Computed values

With DFT (r2SCAN), we obtain for Ag$_{2}$PtIrBa$_{6}$ in R3, #146 an electric field gradient V$_{zz}$ at Ir of -1.52 ×10²¹ V/m², an Ir quadrupolar asymmetry parameter η$_{Q}$ of 0.00, a magnitude of the Ir quadrupole coupling constant of 30.1 MHz, a highest-frequency Ir NQR line of 15.0 MHz, an electric field gradient V$_{zz}$ at Pt of -1.76 ×10²¹ V/m² and a Pt quadrupolar asymmetry parameter η$_{Q}$ of 0.00.
Calculations on Pb$_{2}$HgY in P4/mmm, #123 with DFT (r2SCAN) yield an electric field gradient V$_{zz}$ at Hg of 9.51 ×10²¹ V/m², a Hg quadrupolar asymmetry parameter η$_{Q}$ of 0.00, a magnitude of the Hg quadrupole coupling constant of 89.0 MHz and a highest-frequency Hg NQR line of 44.5 MHz.
With r2SCAN+rVV10, we obtain for HgGe2S4 in I4/m an electric field gradient V$_{zz}$ at Hg of 2.25 ×10²¹ V/m², a Hg quadrupolar asymmetry parameter η$_{Q}$ of 0.00, a magnitude of the Hg quadrupole coupling constant of 21.0 MHz and a highest-frequency Hg NQR line of 10.5 MHz.
Calculations on AlGaIr in Pnma, #62 with DFT (r2SCAN) yield an electric field gradient V$_{zz}$ at Ir of -20.6 ×10²¹ V/m², an Ir quadrupolar asymmetry parameter η$_{Q}$ of 0.05, a magnitude of the Ir quadrupole coupling constant of 406 MHz and a highest-frequency Ir NQR line of 203 MHz.
With DFT (r2SCAN), we obtain for Ag$_{2}$CuPt in P4mm, #99 an electric field gradient V$_{zz}$ at Pt of 5.39 ×10²¹ V/m² and a Pt quadrupolar asymmetry parameter η$_{Q}$ of 0.00.
Calculations on Au$_{2}$Pd$_{8}$Se in Imm2, #44 with DFT (r2SCAN) yield an electric field gradient V$_{zz}$ at Au of 0.78 ×10²¹ V/m², an Au quadrupolar asymmetry parameter η$_{Q}$ of 0.33, a magnitude of the Au quadrupole coupling constant of 10.4 MHz and a highest-frequency Au NQR line of 5.27 MHz.
Calculations on AuAgTiHf in P4mm, #99 with DFT (r2SCAN) yield an electric field gradient V$_{zz}$ at Hf of 10.5 ×10²¹ V/m², a magnitude of the Hf quadrupole coupling constant of 860 MHz and a highest-frequency Hf NQR line of 184 MHz.
With DFT (r2SCAN), we obtain for Au$_{6}$CuBa$_{2}$Ge in R-3m, #166 an electric field gradient V$_{zz}$ at Au of -27.2 ×10²¹ V/m², an Au quadrupolar asymmetry parameter η$_{Q}$ of 0.21, a magnitude of the Au quadrupole coupling constant of 360 MHz and a highest-frequency Au NQR line of 181 MHz.
Calculations on Sr2Pt2In in Immm with DFT (r2SCAN) yield an electric field gradient V$_{zz}$ at Pt of 26.3 ×10²¹ V/m² and a Pt quadrupolar asymmetry parameter η$_{Q}$ of 0.93.
With DFT (r2SCAN), we obtain for GaIrY$_{2}$ in P2$_{1}$/m, #11 an electric field gradient V$_{zz}$ at Ir of 28.3 ×10²¹ V/m², an Ir quadrupolar asymmetry parameter η$_{Q}$ of 0.11, a magnitude of the Ir quadrupole coupling constant of 558 MHz and a highest-frequency Ir NQR line of 279 MHz.
Calculations on Sn$_{5}$Pt$_{2}$ in R-3m, #166 with DFT (r2SCAN) yield an electric field gradient V$_{zz}$ at Pt of 7.78 ×10²¹ V/m² and a Pt quadrupolar asymmetry parameter η$_{Q}$ of 0.00.
With DFT (r2SCAN), we obtain for Ca4IrPt in C2/c an electric field gradient V$_{zz}$ at Ir of -30.4 ×10²¹ V/m², an Ir quadrupolar asymmetry parameter η$_{Q}$ of 0.21, a magnitude of the Ir quadrupole coupling constant of 600 MHz, a highest-frequency Ir NQR line of 302 MHz, an electric field gradient V$_{zz}$ at Pt of 9.36 ×10²¹ V/m² and a Pt quadrupolar asymmetry parameter η$_{Q}$ of 0.78.
Calculations on PtRhMnHf in I-4m2, #119 with DFT (r2SCAN) yield an electric field gradient V$_{zz}$ at Hf of 4.88 ×10²¹ V/m², a magnitude of the Hf quadrupole coupling constant of 398 MHz and a highest-frequency Hf NQR line of 85.2 MHz.
With DFT (r2SCAN), we obtain for MgIr4Zn8 in I4/mmm an electric field gradient V$_{zz}$ at Ir of -30.8 ×10²¹ V/m² and an Ir quadrupolar asymmetry parameter η$_{Q}$ of 0.22.
Calculations on PtNi$_{3}$Si$_{4}$ in Pm, #6 with DFT (r2SCAN) yield an electric field gradient V$_{zz}$ at Pt of 9.65 ×10²¹ V/m² and a Pt quadrupolar asymmetry parameter η$_{Q}$ of 0.11.
With DFT (r2SCAN), we obtain for Ir$_{2}$VTa in P4/mmm, #123 an electric field gradient V$_{zz}$ at Ir of 6.63 ×10²¹ V/m², an Ir quadrupolar asymmetry parameter η$_{Q}$ of 0.45, a magnitude of the Ir quadrupole coupling constant of 131 MHz and a highest-frequency Ir NQR line of 67.6 MHz.
Calculations on RhPt2Ge3 in R-3c with DFT (r2SCAN) yield an electric field gradient V$_{zz}$ at Pt of -20.4 ×10²¹ V/m² and a Pt quadrupolar asymmetry parameter η$_{Q}$ of 0.00.
Calculations on IrMg$_{6}$ in Cmcm, #63 with DFT (r2SCAN) yield an electric field gradient V$_{zz}$ at Ir of 6.01 ×10²¹ V/m², an Ir quadrupolar asymmetry parameter η$_{Q}$ of 0.63, a magnitude of the Ir quadrupole coupling constant of 119 MHz and a highest-frequency Ir NQR line of 63.1 MHz.
With DFT (r2SCAN), we obtain for AuMg$_{2}$SrSi in I4mm, #107 an electric field gradient V$_{zz}$ at Au of -25.3 ×10²¹ V/m², an Au quadrupolar asymmetry parameter η$_{Q}$ of 0.00, a magnitude of the Au quadrupole coupling constant of 335 MHz and a highest-frequency Au NQR line of 167 MHz.
With DFT (r2SCAN), we obtain for Hf2ZrPt2 in P4/mbm an electric field gradient V$_{zz}$ at Hf of 12.5 ×10²¹ V/m², a Hf quadrupolar asymmetry parameter η$_{Q}$ of 0.70, a magnitude of the Hf quadrupole coupling constant of 1022 MHz and a highest-frequency Hf NQR line of 207 MHz.
With DFT (r2SCAN), we obtain for InAuNi$_{2}$ in I-4m2, #119 an electric field gradient V$_{zz}$ at Au of 7.60 ×10²¹ V/m², an Au quadrupolar asymmetry parameter η$_{Q}$ of 0.00, a magnitude of the Au quadrupole coupling constant of 101 MHz and a highest-frequency Au NQR line of 50.3 MHz.
With DFT (r2SCAN), we obtain for La2PtCu3Ge4 in P-4m2 an electric field gradient V$_{zz}$ at Pt of -5.98 ×10²¹ V/m² and a Pt quadrupolar asymmetry parameter η$_{Q}$ of 0.00.
With DFT (r2SCAN), we obtain for Ni3Pt2Cu2 in C2/m an electric field gradient V$_{zz}$ at Pt of -2.90 ×10²¹ V/m² and a Pt quadrupolar asymmetry parameter η$_{Q}$ of 0.57.
Calculations on Ir$_{3}$Ru in Pm-3m, #221 with DFT (r2SCAN) yield an electric field gradient V$_{zz}$ at Ir of 0.38 ×10²¹ V/m², an Ir quadrupolar asymmetry parameter η$_{Q}$ of 0.00, a magnitude of the Ir quadrupole coupling constant of 7.58 MHz and a highest-frequency Ir NQR line of 3.79 MHz.